First-principles data

MgHfIrAl intermetallic (No. 216) by DFT (r2SCAN) -> atomic volume 16.3 Å^3/atom
CuSnGe₂O₆ (No. 146) by MACE-MPA-0 (machine-learned potential) (remark: doubtful: it includes the strain energy of another functional's geometry) -> ΔHf -1.42 eV per atom